Within LDA, LaPb₂TaO₆ (R3) (remark: doubtful: it includes the strain energy of another functional's geometry) is found to have a formation energy from the elements of -2.53 eV atom⁻¹.
Within MACE-MPA-0 (machine-learned potential), Ba₂ZrHfO₆ (P4/mmm) (relaxed from P4mm) is found to have a formation energy from the elements of -3.45 eV atom⁻¹.
Within PBE, Sc2Co3Pd3 (P63/mmc) is found to have a formation energy from the elements of -0.37 eV atom⁻¹.
Within PBE, Mn3Co2Pt5 (P2/m) is found to have a formation energy from the elements of -0.25 eV atom⁻¹.
Within PBEsol, In₅GaAl₂P₆Sb₂ (Pm) is found to have a formation energy from the elements of -0.19 eV atom⁻¹.
Within LAK, CuPbAl2S5 (P3m1) (remark: doubtful: it includes the strain energy of another functional's geometry) is found to have a formation energy from the elements of -0.71 eV atom⁻¹.
HfSn2GeO8 (Pmmm) was studied in PBEsol, where its formation energy from the elements equals -2.12 eV atom⁻¹.
Mo₂SSe₃ (P-3m1) was studied in r²SCAN (remark: doubtful: it includes the strain energy of another functional's geometry), where its formation energy from the elements equals -0.78 eV atom⁻¹.